r2SCAN+D3(BJ) run on SrAgBiSe3 [P21/m], (010) surface, 6.3 Å film finished: specific surface energy = 0.77 J m⁻²
HSE run on K2CdCl4(100) surface [C2/m], 11.5 Å thick film finished: specific surface energy = 0.18 J m⁻²
r²SCAN run on CaTi2Ga4(100) surface [I4/mmm], 6.8 Å thick film finished: specific surface energy = 1.48 J m⁻²
HSE run on TiRh5Ga4 [P4/mmm], (110) surface, 8.3 Å film (remark: doubtful: it includes the strain energy of another functional's geometry) finished: specific surface energy = 1.64 J m⁻²
GGA-PBEsol run on Mg3YSc3(0001) surface [P63/m], 10.5 Å thick film finished: specific surface energy = 1.07 J m⁻²
PET-OMat-S (machine-learned potential) run on Zr2Co3Si4 [Cmce], (110) surface, 9.6 Å film finished: specific surface energy = 2.08 J m⁻²
r²SCAN run on Ga2AlSb3(10-10) surface [P63mc], 11.2 Å thick film finished: specific surface energy = 0.51 J m⁻²
r2SCAN+SOC run on TiAu2Al(110) surface [Fm-3m], 11.3 Å thick film finished: specific surface energy = 1.38 J m⁻²
r2SCAN+SOC run on Sc3GeS2(11-20) surface [P-3m1], 3.7 Å thick film (remark: doubtful: it includes the strain energy of another functional's geometry) finished: specific surface energy = 1.17 J m⁻²
PBEsol+U run on NpOSe(100) surface [P4/nmm], 3.8 Å thick film (remark: doubtful: it includes the strain energy of another functional's geometry) finished: specific surface energy = 0.22 J m⁻²
SevenNet-l3i5 (machine-learned potential) run on SrAl2Ge2O8(11-20) surface [P-3], 8.0 Å thick film finished: specific surface energy = 1.21 J m⁻²
GGA-PBEsol run on La5RuSn2(010) surface [Pbam], 18.7 Å thick film finished: specific surface energy = 0.89 J m⁻²